DFT results

crystal; system; functional; remark; s-channel spin population in the atom's projector augmented-wave sphere [electrons]; p contribution to the atom's net spin in its projector augmented-wave (PAW) sphere [electrons]
InGaZnO₄ in a low-density amorphous state at 4.75 g/cm³; "O atom (neighbours Ga at 1.94 Å (which has 3 O), Zn at 2.10 Å (4 O), In at 2.22 Å (4 O), In at 2.35 Å (5 O); H at 1.90 Å; 1.9 Å from the defect) at an O vacancy holding two H (charge +1; as two H on metals; the missing O was bonded to 2 In and 1 Ga; nearest metals Ga at 1.7 Å, In at 2.0 Å, In at 2.4 Å, Ga at 3.3 Å and Zn at 3.9 Å)"; LAK on r2SCAN geometries; "a learned potential made the glass; the structure isn't a minimum in HSE06; this form is never the stable one in HSE06"; 0.011; 0.196